Calculated properties

BaSrTiSnO$_6$ (space group #47) / PBE0 (remark: doubtful: it includes the strain energy of another functional's geometry) / energy of mixing from Ba2TiSnO6 and Sr2TiSnO6 in the P4/mmm structure 3.208 meV/atom